Within PBEsol+U, ordered Zn0.5Cd0.5O [P4/mmm, tetragonal] (uniaxial strain ∥ [001]: +1.2%) is found to have an electronic density of states near the Fermi level (within about 0.2 eV) of 0.105 states/eV per atom, a ΔE vs. the undeformed cell of 0.696 meV atom⁻¹ and a longitudinal stress in uniaxial tension (+) or compression (−) of 1.734 GPa.